First-principles data

Task: estimate the r2SCAN+rVV10 result for the reaction Ru(acac)3 → C15H20O6Ru* + H* (by C-H scission; Ru(acac)3 = tris(acetylacetonato)ruthenium) on bare Co(0001) slab (slab cell with a surface area of 1.47 nm²).
Answer: d_TS(C–H) of the bond cleaved in the reaction 1.81 Å and TS imaginary frequency (lower bound) 788 cm^-1

Task: estimate the r2SCAN+rVV10 result for the reaction HfCp(NMe2)3 → C11H22HfN3* + H* (by C-H scission; HfCp(NMe2)3 = (cyclopentadienyl)tris(dimethylamido)hafnium) on bare Cu(100) slab (slab cell with a surface area of 1.01 nm²) (remark: crowded by its periodic images).
Answer: d_TS(C–H) of the bond cleaved in the reaction 1.73 Å and TS imaginary frequency (lower bound) 780 cm^-1

Task: estimate the r2SCAN+rVV10 result for the reaction Ru(acac)3 → C15H20O6Ru* + H* (by C-H scission, on the surface's metal atoms; Ru(acac)3 = tris(acetylacetonato)ruthenium) on bare cubic TaN(100), distorted (slab cell with a surface area of 1.54 nm²) (remark: crowded by its periodic images; the ideal slab's distortion is peculiar to this cell).
Answer: d_TS(C–H) of the bond cleaved in the reaction 1.71 Å and TS imaginary frequency (lower bound) 804 cm^-1

Task: estimate the r2SCAN+rVV10 result for the reaction Ru(tmm)(CO)3 → C7H5O3Ru* + H* (by C-H scission; Ru(tmm)(CO)3 = tricarbonyl(trimethylenemethane)ruthenium) on bare Ta(110) (1.23 nm² cell).
Answer: d_TS(C–H) of the bond cleaved in the reaction 1.50 Å, TS imaginary frequency (lower bound) 1142 cm^-1 and zero-point correction to the TS energy referenced to the separated reactants -0.39 eV